[DFT-r2SCAN] K4CdAs2 in R-3m, at a pressure of 2 GPa: harmonic mean of the directional hole effective masses = 2.082 m0
[DFT-HSE06] Li3RhO4 in Cmmm, ε_biax = -2% in the (010) plane: first-shell Li bond distance (max.) = 2.193 Å, lattice strain perpendicular to the (010) planes = 1.894 %